Computed values

- amorphous Si3N4 with 4.3 NH2 and 4.3 NH per nm², reaction C2H2N3* + H2 → triazole + H* at a full inhibitor layer of 1,2,4-triazole (bound by triazole + NH2* → C2H2N3* + NH3; 3.4 per nm²), 1.16 nm² cell, gas at 10 Pa: transition-state theory on ωB97M-V//r²SCAN+rVV10 (remark: r2SCAN+rVV10 missed its lab check on layers' densities and losses; its edge-sharing tetrahedra may be unusually reactive; one patch of a glass that a learned potential made; the slab has a lower form) Arrhenius activation energy of the reaction from the adsorbed state (250 °C) 3.24 eV, log10 of the rate constant of the reaction from the adsorbed state in s⁻¹ (250 °C) -18.2, log10 of the reaction probability per collision (250 °C) -31.4
- methylated amorphous SiO2 with 2.8 Si-CH3/nm² and 1.4 OH/nm² (model of SiOCH), reaction [C4H10O3Si]H* + RuO4 → [C4H10O3Si]ORuO2(OH)* at a full inhibitor layer of butyltrihydroxysilane (bound by Si(nBu)(OH)3 → SiC4H11O3* + H*; 2.8 per nm²), 1.45 nm² cell, gas at 10 Pa: transition-state theory on rev-vdW-DF2//r²SCAN+rVV10 (remark: not checked against measurements; an unconfirmed saddle; one patch of a glass that a learned potential made; the slab may have a lower form; with estimated vibrations) Arrhenius activation energy of the reaction from the adsorbed state (250 °C) 0.85 eV, log10 of the rate constant of the reaction from the adsorbed state in s⁻¹ (250 °C) 4.2, log10 of the reverse rate constant in s⁻¹ (250 °C) 2.5, log10 of the forward rate per site in s⁻¹, ignoring the reverse reaction (250 °C) -4.0
- W(110) (clean surface), reaction HfCp(NMe2)3 → C11H22HfN3* + H* (by C-H scission; HfCp(NMe2)3 = (cyclopentadienyl)tris(dimethylamido)hafnium) at a full inhibitor layer of (dimethylamino)trimethylsilane (bound by SiMe3(NMe2) → SiC5H14N* + ½ H2; 2.0 per nm²), 1.48 nm² cell, gas at 10 Pa: transition-state theory on optB88-vdW//r²SCAN+rVV10 (remark: not checked against measurements; the inhibitors move aside, over an unknown barrier; with estimated vibrations) Arrhenius activation energy of the reaction from the adsorbed state (250 °C) 1.18 eV, log10 of the rate constant of the reaction from the adsorbed state in s⁻¹ (250 °C) -3.1, log10 of the reverse rate constant in s⁻¹ (250 °C) 4.1, log10 of the reaction probability per collision (250 °C) -14.6
- a-Al2O3 (7.2 OH/nm²), reaction [C6H6N]* + Mo(cht)(CO)3 → [C6H6N]Mo(cht)(CO)2* + CO (Mo(cht)(CO)3 = tricarbonyl(cycloheptatriene)molybdenum) at a full inhibitor layer of aniline (bound by aniline + OH* → C6H6N* + H2O; 4.5 per nm²), 1.11 nm² cell, gas at 10 Pa: transition-state theory on rev-vdW-DF2//r²SCAN+rVV10 (remark: not checked against measurements; from a constrained structure, not a true saddle; one patch of a glass that a learned potential made; the slab has a lower form; with estimated vibrations) Arrhenius activation energy of the reaction from the adsorbed state (250 °C) 5.95 eV, log10 of the rate constant of the reaction from the adsorbed state in s⁻¹ (250 °C) -45.5, log10 of the reaction probability per collision (250 °C) -59.5
- Ru(0001) (clean surface), reaction Hf(OtBu)4 → C16H35HfO4* + H* (by C-H scission; Hf(OtBu)4 = tetrakis(tert-butoxo)hafnium) at a full inhibitor layer of (dimethylamino)trimethylsilane (bound by SiMe3(NMe2) → SiC5H14N* + ½ H2; 1.9 per nm²), less one molecule per cell,, 1.57 nm² cell, gas at 10 Pa: transition-state theory on optB88-vdW//r²SCAN+rVV10 (remark: not checked against measurements; an unconfirmed saddle; the inhibitors move aside, over an unknown barrier; with estimated vibrations) Arrhenius activation energy of the reaction from the adsorbed state (250 °C) 0.48 eV, log10 of the rate constant of the reaction from the adsorbed state in s⁻¹ (250 °C) 6.7, log10 of the reverse rate constant in s⁻¹ (250 °C) 7.9, log10 of the reaction probability per collision (250 °C) -0.8